First-principles data

| Compound | System | Theory | Remark | Result |
|---|---|---|---|---|
| gaseous HfCpF | name: (cyclopentadienyl)fluorohafnium | r2SCAN-D4//ωB97X-D3(BJ) | not checked against measurements | adiabatic ionization potential 6.41 eV; vertical electron affinity (VEA) 0.58 eV; adiabatic electron affinity (EA_a) 0.53 eV; anion VDE 0.55 eV |
| O-covered Ir(111) (0.25 ML, fcc sites, 2×2) | intact adsorbed SiH2Cl2, surface coverage 0.98 nm⁻² | r2SCAN on r2SCAN+rVV10 geometries | at best metastable, as a reacted form is lower | work function after adsorption 5.14 eV |
| initially bare Pt(111), after adsorbing 1.2 I per nm² | 0.80 nm² cell | r2SCAN+rVV10 | from a provisional projection; r2SCAN+rVV10's magnetism here may be an artefact | pre-modification mean ICOHP of the Pt-Pt back bonds that survive, at surface Pt that becomes bonded to 1 added I -1.08 eV; average back-bond ICOHP to Pt after surface modification (unbroken bonds, surface Pt with 1 added I) -1.00 eV |
| decomposition of surface-bound MoI2 to surface-bound MoI and I on Mo(110) with 10.7 coadsorbed N atoms per nm² | slab cell with a surface area of 1.12 nm² | harmonic transition-state theory on rev-vdW-DF2 | this method missed its lab check on clean surfaces' barriers; the surface itself rearranges; the layer has a lower arrangement that the search missed; the barrier may be too high, as the path starts above the reactants' lowest state; the layer rearranges into a higher form than its reference, and a lower one may exist | log10 of the forward rate constant in s⁻¹ at 200 °C -3.0; log10 of the forward rate constant in s⁻¹ at 300 °C -0.3; log10 of the forward rate constant in s⁻¹ at 400 °C 1.5 |